## Pt2Si (space group I4/mmm), free-standing 1.09 nm diameter [100] nanowire, 24 atoms per repeat, as Pt16Si8
r2SCAN results
broken-bond fraction of the ideal bulk-truncated structure (bulk bonds ≤ 2.97 Å): 21 %
ratio of undercoordinated to total atoms N$_{uc}$/N$_{tot}$ for the ideal bulk truncation: 67 %

## amorphous phase of In-Ga-Zn-O with 1:3:2 cation stoichiometry, O atom (bonded to 2 Ga and 2 Zn; 3.80 Å from the defect) at an O vacancy with one H 2.5 Å away (charge -1; as H on metal; the missing O was bonded to 2 In, 1 Ga and 1 Zn; the metals nearest to the vacant site are In at 1.8 Å, In at 1.9 Å, Ga at 2.3 Å, Zn at 2.5 Å and Zn at 3.7 Å)
LAK on r2SCAN geometries results
remark: such values missed their lab check; a learned potential made the glass; metals trap two of the electrons, and in HSE06 such forms are almost never as stable as charge +1; the sign means little, as η is near 1
nuclear quadrupole coupling constant C_Q of ¹⁷O: -2.70 MHz

## rutile-structured TiO$_2$ with Ti-site co-substitution of 1 In and 1 V per 16-f.u. supercell, lowest-energy configuration in the search, zero-stress geometry, symmetry Cm
r2SCAN+rVV10 results
remark: not checked against measurements
relative contribution of O orbitals to the VB edge: 0.97
normalised weight w_V at the conduction band edge: 0.59
normalised weight w_Ti at the conduction band edge: 0.24
normalised weight w_O at the conduction band edge: 0.17

## step HCOOH* → COOH* + H* on hfac-precovered Ir(211) (1.6 hfac/nm²), 1.82 nm² cell, hfac: hexafluoroacetylacetonate
r2SCAN+rVV10//rev-vdW-DF2 results
remark: the same calculation in rev-vdW-DF2 missed its lab check on clean surfaces' barriers; the barrier may be too high, as the path starts above the reactants' lowest state; the path may rise further; any barrier to entering the layer is left out; only an estimate, as no saddle converged
transition-state energy relative to the gas-phase reactant: -1.18 eV

## initially clean Rh(111) after adsorption of 5.4 O atoms per nm², removal of one surface atom as Rh(g), surface area of 0.75 nm² per cell
rev-vdW-DF2//r2SCAN+rVV10 results
remark: not checked against measurements; an upper bound; r2SCAN+rVV10's magnetism here may be an artefact
removal energy of the most easily removed site found, with surface species providing any ligands: 7.24 eV

## a-InGaO (In:Ga = 2:1), In atom (neighbours O at 2.12, 2.17, 2.20, 2.23 and 2.48 Å; H at 1.83 Å; nearest metal In at 3.23 Å; 1.83 Å from the defect) at interstitial H (charge -1; as H on metal; nearest metals In at 1.8 Å, In at 2.0 Å, In at 3.0 Å, In at 3.4 Å and Ga at 3.5 Å)
r2SCAN results
remark: not checked against measurements; a learned potential made the glass; usually not the lowest form at this charge; includes a lasting rearrangement of the glass; without the cell's charged background, about 0.2 eV higher per unit of positive charge; with the core hole its sign may differ
In 1s binding energy shift in the initial-state approximation, relative to the In mean in the pristine film: 0.29 eV
initial-state In 1s core-level shift (CLS) from the same atom's binding energy in the pristine structure: 0.18 eV

## the reaction Al(CH3CH(CH2)CH3)2(dmap)* → Al(CH3CH(CH2)CH3)(dmap)* + CH3CH(CH2)CH3* on Al/Cu-terminated θ-CuAl2(101), dmap: 1-dimethylamino-2-propoxide
harmonic transition-state theory on optB88-vdW//rev-vdW-DF2 results
remark: the same calculation in rev-vdW-DF2 missed its lab check on barriers
200 °C forward rate constant, log10(k/s⁻¹): 2.2
300 °C forward rate constant, log10(k/s⁻¹): 3.9
400 °C forward rate constant, log10(k/s⁻¹): 5.2
log10 of the site-normalized backward rate constant in s⁻¹ at unit coverages, 300 °C: 0.7
log10 of the reactive sticking coefficient at 300 °C: 0.0

## hafnium dioxide (space group Pca2$_1$), complex of a strontium-on-hafnium substitution and a silicon-on-hafnium substitution, energetically preferred configuration in each charge state
HSE06 results
remark: not checked against measurements
formation enthalpy change ΔH$_f$ of the defect (q = -2, E$_F$ = E$_{VBM}$) at -1.5% hydrostatic volumetric strain: 215 meV
formation enthalpy change ΔH$_f$ of the defect (q = -2, E$_F$ = E$_{VBM}$) at +1.5% hydrostatic volumetric strain: -227 meV
E$_{form}$(ε$_{biax}$ = -2%) − E$_{form}$(ε$_{biax}$ = 0), (001) plane, q = -2, E$_F$ = E$_V$: 226 meV
E$_{form}$(ε$_{biax}$ = +2%) − E$_{form}$(ε$_{biax}$ = 0), (001) plane, q = -2, E$_F$ = E$_V$: -488 meV
change in defect formation energy at -1% strain under uniaxial stress along [100], charge state -2, Fermi level at the VBM: 18 meV
change in defect formation energy at +1% strain under uniaxial stress along [100], charge state -2, Fermi level at the VBM: -35 meV

## conversion of adsorbed Al(CH$_3$)$_2$Cl and adsorbed NiCl$_2$ into adsorbed Al(CH$_3$)$_2$Cl$_2$ and adsorbed NiCl on Al-terminated NiAl(100)
RPBE//rev-vdW-DF2 results
remark: only an estimate, as no saddle converged; further bonds break past the saddle
energy barrier measured from the isolated adsorbed reactants: 0.44 eV

## LaAlO$_3$ in the amorphous state, reaction Al-O + NH3 → Al-NH2 + H-O of one molecule with one Al-O bond, at a single typical bond 1.81 Å long, where the attacked aluminum has 4 Al–O bonds and the leaving oxygen has 2 O–Al and 2 O–La bonds, the reacting one at 94°, 97° and 158° to the others
r2SCAN+rVV10 results
remark: this method missed its lab check on reaction energies; a learned potential made the glass; other bonds change too; the search is unsure in glasses with a metal; the attacked bond doesn't fully break; the search may have missed a lower form
net reaction energy E$_{rxn}$ (reference: molecule in vacuum and empty glass matrix, negative values favorable): 2.00 eV

## gaseous AsH(OiPr)2, name: diisopropoxyarsine
binary-encounter-Bethe (BEB) theory on G0W0 levels//ωB97X-D3(BJ) results
remark: not checked against measurements
electron kinetic energy at the ionisation cross-section peak (E$_{peak}$): 76 eV

## Ni on the Al site at the coincidence interface between RuAl(110) and Si-terminated 3C-SiC(111), substitutional solute on the Al sublattice at 1.4 Å from the interfacial plane, 1.64 nm² per solute, 13:20 supercell matching, rotation 16.1°, in-plane strain in SiC of 0.8% and -1.3%
r2SCAN results
remark: not checked against measurements; an idealized interface, with no sites tried inside the SiC
segregation energy relative to a substitutional site in bulk RuAl (negative = favorable segregation): -0.81 eV

## amorphous In-Ga-Zn oxide (In:Ga:Zn = 3:2:1), In atom (bonded to 4 O at 2.04 to 2.12 Å), defect-free, quenched sample 5
r2SCAN with semicore states results
remark: such values missed their lab check, which had only other elements; a learned potential made the glass
¹¹⁵In quadrupole coupling C_Q (eQV_zz/h): -258 MHz

## clean (2×2)-reconstructed InN(000$\bar{1}$) with indium adatoms, reaction AlCl3(g) → AlCl2* + Cl* (dissociative adsorption; AlCl2 goes to the N rest atom and Cl to the In adatom) at an adatom and the nearest rest atom (bare In and bare N), A = 1.30 nm² per surface cell
r2SCAN+rVV10 results
Al-N internuclear distance across the new bond in the optimized product structure: 1.86 angstrom
Cl-In internuclear distance across the new bond in the optimized product structure: 2.33 angstrom

## amorphous In-Zn oxide (In:Zn = 1:5), H atom (of a hydroxyl; nearest O at 1.011 and 1.58 Å; its O has Zn at 2.03 Å (which has 4 O), In at 2.24 Å (6 O), In at 2.26 Å (5 O)) at interstitial H (charge +1; as a hydroxyl; nearest metals Zn at 2.3 Å, Zn at 2.4 Å, In at 2.5 Å, In at 2.7 Å and Zn at 2.9 Å)
r2SCAN results
remark: such values missed their lab check, which had only other elements; a learned potential made the glass
²H quadrupolar coupling constant (C_Q): 0.166 MHz
EFG asymmetry parameter η: 0.06

## amorphous SiO2 with 4.1 OH per nm², band of the antisymmetric C-H stretch of CH3 bonded to O (6 modes per cell) at the reacting site after the step O-H* + Si(nPr)(OMe)3 → O-Si(OMe)3* + C3H8, 1.5 nm² cell
r2SCAN+rVV10 results
remark: not checked against measurements; one small patch, and a learned potential made the glass; the product may have lower forms
I$_{IR}$ per cell (E ⊥ surface): 31 km/mol

## Al(Me-amd)I2 adsorbed on Al/Co-terminated CoAl(110), Me-amd: N,N'-dimethylacetamidinate
RPBE//rev-vdW-DF2 results
remark: the same calculation in rev-vdW-DF2 missed its lab check on binding energies; an adsorbate has partly split
harmonic-oscillator adsorption free energy at 10 Pa, 300 °C: -0.01 eV
harmonic-oscillator adsorption free energy at 10 Pa, 400 °C: 0.27 eV

## near-interface Si vacancy at SiO$_2$ on Si(001) (model 3), 4.9 Å deep on the Si side of interface 1, 4 Si bonds at the site
HSE06 results
remark: one site in one model; shallow levels aren't counted; a nearby site is lower; a lower state of another sort isn't counted; a broken-symmetry spin state
equilibrium charge state at E$_F$ = E$_{VBM}$ of Si: 1 e
stable charge q with the Fermi energy at the bottom of the Si conduction band: -2 e

## amorphous phase of In-Ga-Zn-O with 4:1:1 cation stoichiometry, In atom (bonded to 5 O at 2.06 to 2.30 Å), melt-quench model no. 6, without defects
LAK on r2SCAN geometries results
remark: such values missed their lab check, which had only other elements; a learned potential made the glass
¹¹⁵In quadrupole coupling C_Q (eQV_zz/h): -288 MHz

## bixbyite In2O3 (space group Ia-3), interstitial P, charge +5
PBEsol results
d(P–O) to the closest O atom: 1.55 angstrom
P–O distance (2nd to 3rd nearest O atoms): 1.56 angstrom
4th shortest P–O interatomic distance: 1.57 angstrom

## clean (101) facet of anatase TiO$_2$, reaction SiCl3* → SiCl2* + Cl* (further dissociation; following Si2Cl6 → SiCl3* + SiCl3*; the grafted Si is bonded to one O of the surface; SiCl3 = trichlorosilyl), A = 1.16 nm² per surface cell
RPBE//r2SCAN+rVV10 results
remark: not checked against measurements; other bonds change too; the initial surface has a lower form
Δ$_r$E: -1.24 eV

## InAl$_3$P$_4$ (space group P$\bar{4}$3m), strontium-on-aluminum substitution, chemically ordered alloy
r2SCAN with HSE06 band edges results
remark: this method missed its lab check
maximum stable charge state, q$_{max}$: 0.00 e
lower limit of the stable charge states: -1 e

## niobium monophosphide (space group I4$_1$md), freestanding 0.67-nm-thick (100)-oriented thin film, 4 atomic layers thick, top surface covered by an ordered fluorine overlayer at 2.6 atoms nm⁻², T = 300 K, current ∥ [001]
RPBE on rescaled r2SCAN geometries results
remark: not checked against measurements
conductance per unit width in the ballistic limit (Fermi energy shifted by -0.2 eV): 1.16 G₀/nm
conductance per unit width in the ballistic limit (Fermi energy shifted by -0.1 eV): 1.79 G₀/nm
conductance per unit width in the ballistic limit (Fermi energy shifted by +0.1 eV): 2.00 G₀/nm
conductance per unit width in the ballistic limit (Fermi energy shifted by +0.2 eV): 1.49 G₀/nm

## gaseous SO(OH)2, name: sulfurous acid
binary-encounter-Bethe (BEB) theory on G0W0 levels//ωB97X-D3(BJ) results
remark: not checked against measurements
total electron impact ionisation cross-section at 100 eV: 8.23 Å²
total electron impact ionisation cross-section at 200 eV: 7.03 Å²
total electron impact ionisation cross-section at 500 eV: 4.37 Å²
total electron impact ionisation cross-section at 1000 eV: 2.71 Å²

## the gas-phase protolysis Ti(CH3O)I3 + CH3OH → Ti(CH3O)2I2 + HI
ωB97X-D3(BJ) results
bond length r(Ti–I) (reactant 1, reacting bond): 2.52 angstrom
Mayer bond order of the reacting Ti-I bond in the first reactant: 1.20
Hirshfeld charge of Ti in the first reactant: 0.31 e
separation between the H and O atoms of the second reactant's reacting bond: 0.96 angstrom
second-reactant Mayer bond order for the H–O bond that undergoes reaction: 0.98

## O vacancy close to the Ge(001)/SiO$_2$ interface, 0.5 Å into the amorphous SiO2 from interface 1, total charge +1, reaction: Si-H-Ge → Si-Ge + H on a nearby anion
HISS results
remark: one path at one site in one model; not checked against measurements
activation energy of the forward reaction: 1.91 eV

## wolfram (space group Im$\bar{3}$m), freestanding 0.67-nm-thick (110)-oriented thin film, 3 atomic layers thick, top surface covered by an ordered oxygen overlayer at 7 atoms nm⁻², T = 300 K, current ∥ [1$\bar{1}$$\bar{1}$]
r2SCAN results
remark: not checked against measurements
electrical conductivity normalized to the bulk value for the same constant relaxation time: 0.548

## Cl on O's site in amorphous InGaZnO4, at an O site originally bonded to Ga at 1.82 Å, Zn at 2.01 Å, In at 2.11 Å
HSE06 results
remark: a learned potential made the glass; not checked against measurements; one site in one model
Fermi level, counted upwards from the conduction band minimum, at which the ion takes two electrons and parts into a neutral O vacancy and a distant ion (charge +1): 0.37 eV

## initially bare β-Si3N4(10-10), then modified (2 N replaced by 3 O: 0.8 per nm²), recoil ejection of Si from the surface, kick along the outward normal to the Si atom, which has 3 Si-N and 1 Si-O bonds to the surface and lies 2.20 Å below the highest atom, 1.32 nm² cell at 0 K, one trajectory after a recoil of 22.26 eV
r2SCAN molecular dynamics results
restoring force on Si at 39.12 fs: 3.55 eV/Å
restoring force on Si at 49.34 fs: 2.34 eV/Å
restoring force on Si at 59.2 fs: 1.73 eV/Å
restoring force on Si at 74.84 fs: 0.76 eV/Å
restoring force on Si at 89.36 fs: 0.53 eV/Å
restoring force on Si at 107.17 fs: 0.36 eV/Å

## tungsten hemicarbide (space group P$\bar{3}$1m), Sn$_\text{i}$ diffusion
r2SCAN results
remark: not checked against measurements; a lower, disordered structure isn't counted
barrier to migration parallel to the (001) plane: 0.82 eV
activation energy for migration in three dimensions: 2.29 eV
transition-state solution energy of Sn, highest saddle, vs. elemental bulk Sn: 9.07 eV

## H-terminated Ge(100)-(2×1), one H per dimer atom, etch step (*Ge)GeBr3 + Br(g) → *Ge• + GeBr4(g) (Br• breaking the last Ge-Ge back bond; once the site has reacted with 2 HBr), surface area of 1.28 nm² per cell
r2SCAN+rVV10 results
remark: this method missed its lab check on barriers; a barrierless path may exist; its electronic state is in doubt; semilocal DFT tends to lower or remove radicals' barriers
forward activation energy, relative to the initial state (IS): 0.33 eV
reverse barrier height referenced to the adsorbed products: 0.83 eV

## InAlP$_2$ (space group P$\bar{4}$m2), oxygen-on-phosphorus substitution, each chemical potential set to the energy per atom of the pure element
r2SCAN with HSE06 band edges results
remark: not checked against measurements
formation energy (E$_F$ = E$_g$/2): -1.53 eV
ground-state defect charge for E$_F$ − E$_V$ = E$_g$/2: -1 e